DFT results

crystal, symmetry, system, method, remark, volume [Å^3/atom]
SbIn3S4Te2, "Cm, no. 8", -, r2SCAN, -, 32.8
Ba2HfOS3, Immm, +0.5% biaxial strain in the (001) plane, PBEsol, -, 23.8
LaCuGe, "P-6m2, no. 187", -, vdW-DF3-opt1, -, 21.3
Ta5VRhSb, "Pmm2, no. 25", -, HSE06, -, 17.2
Mg2Cd2S3Se, "P4/mmm, no. 123", -, r2SCAN, -, 19.8
Pb3MgSe4, I4/mmm, -, r2SCAN, -, 27.5
Hf2Sn3S6Se4, P3m1, at 1 GPa, SCAN+rVV10, -, 23.2
Mn2Cu3Ge, "P63/mmc, no. 194", -, OFR2, not the ground state, 13.1